DFT results

Within r2SCAN with HSE06 band edges, YAP (yttrium orthoaluminate) is found to have a p type limit above valence band of 0.87 eV and a n type limit below conduction band of 1.70 eV.
Cl_Se in delta-gallium selenide (Wyckoff site 2a, (x, y, z) = (0, 0, 0.36), atomic chemical potentials minimizing the defect formation energy) was studied in r2SCAN+rVV10 with HSE06 band edges, where its formation energy with Fermi level at valence band top (charge +1) equals 0.26 eV, its formation energy with Fermi level at valence band top (charge 0) equals 1.40 eV and its formation energy with Fermi level at valence band top (charge -1) equals 2.63 eV.
Within r²SCAN, half-Heusler PtScSb(100) [F4̄3m] (half a layer of Pt termination above ScSb) is found to have a calculated gap at face of 0.00 eV.
Within r2SCAN with HSE06 band edges, Li_Ca in Sr₆CaHfB₆O₁₈ [R3̄] (under the most favorable growth conditions for the defect) (remark: further charges may be stable) is found to have a formation energy with Fermi level at valence band top (charge +2) of 1.94 eV, a formation energy with Fermi level at valence band top (charge +1) of 1.69 eV, a formation energy with Fermi level at valence band top (charge 0) of 2.64 eV and a formation energy with Fermi level at valence band top (charge -1) of 3.46 eV.
Within HSE06, a random substitutional alloy of Cu₂HgSnTe₁.₅S₂.₅ [I4̄2m] is found to have a calculated band gap of 0.46 eV.
Within r2SCAN with HSE06 band edges, O_N in N-wollastonite (YSiO₂N) [C2/c] (8f (0.1, 0.34, 0.12)) (remark: By its imaginary polar vibration the perfect crystal would distort at 0 K, and these numbers are for the undistorted form) is found to have a transition level above valence band (+1/-1) of 4.62 eV and a transition level below conduction band (+1/-1) of 1.15 eV.
A (110) slab of barium bismuth oxide (Ba₄Bi₂O) [I4mm] (half a layer of Ba termination above Ba₂Bi₂O, from the bulk band edges) was studied in HSE06, where its electron affinity equals 1.28 eV.
Within r²SCAN, tetragonal Heusler SnFeRh₂(001) (FeSn termination above 2 Rh) is found to have a work function of 4.26 eV.
The La_Hf–F_O complex in hafnon (hafnium silicate) was studied in HSE06 (remark: shallow levels aren't counted), where its highest stable charge equals 1 e.
Within HSE06, the (110) surface of CuAlTeSe [Cc] (ending in Se over Al, Se and Al, from the bulk band edges) is found to have an ionization potential of 5.73 eV.
VZnSF₅ [P1̄] was studied in r²SCAN, where its nearest neighbours (V–F) equals 1.87 Å, its nearest neighbours (S–S) equals 1.99 Å and its nearest neighbours (Zn–F) equals 2.00 Å.
Within r²SCAN, ZnGeAsP(011̄2) [R3m] (Zn termination above Ge) is found to have a work function of 5.03 eV.
A (010) slab of strontium rhodium oxide (SrRh₂O₄) [Pmmn] (half a layer of Sr termination above 2 O, from the bulk band edges) was studied in r²SCAN, where its ionization potential equals 2.39 eV.
The Ti_Ga–Be_Ga complex in beta-gallium oxide was studied in HSE06, where its transition level above valence band (+1/0) equals 0.66 eV, its transition level below conduction band (+1/0) equals 3.53 eV, its transition level above valence band (0/-1) equals 4.06 eV and its transition level below conduction band (0/-1) equals 0.12 eV.
Within r²SCAN, a (011) slab of Fe-Ga-Al compound FeGaAl [Pmmm] (Fe termination above GaAl) is found to have a work function of 4.09 eV.
Within HSE06, the (100) surface of Gd4Al4O11 [Pm] (ending in 2 O over Gd2Al2, from the bulk band edges) is found to have an electron affinity of 1.42 eV.